Simulation summary

When Co2Rh4Be3Al2 (R-3m) is calculated with r²SCAN, the net magnetization is 0.0 μB per atom.

We ran r²SCAN+rVV10 on Zn2AuSbO6 (Pmna) and found that its net magnetization is 0.0 μB per atom.

We ran HSE06+D3 on Tl4In2TeSe4 (Cmc21) and found that its net magnetization is 0.0 μB per atom.

When monoclinic Ga2GeSb (Cm) is calculated with r²SCAN+rVV10, the net magnetization is 0.0 μB per atom.

We ran r²SCAN+rVV10 on triclinic Sc2WTe5 (P1) and found that its net magnetization is 0.0 μB per atom.

When rhombohedral TiAsPSe6 (R3) is calculated with r²SCAN, the net magnetization is 0.0 μB per atom.

We ran r²SCAN on CuAlS2 (C222) and found that its net magnetization is 0.0 μB per atom.

When monoclinic Fe3InO6 (Cm) is calculated with r²SCAN+U, the net magnetization is 0.5 μB per atom.